DFT results

crystal; case; theory; remark; isotropic ⁶⁹Ga hyperfine coupling a [MHz]; axial ⁶⁹Ga hyperfine coupling b (A∥ = a + 2b) [MHz]
gallium mononitride (GaN); complex formed by a gallium-site vacancy and a tin-on-gallium substitution, charge -1, spin 1/2, about C1 symmetry, nucleus: Ga with 4 N at 1.92 to 1.96 Å, 1.92 Å from the atom with the most spin, the lower in isotropic coupling's size of 2 such; PBEsol on HSE06 geometries; the isotropic part lacks core polarization; -78.7; 1.27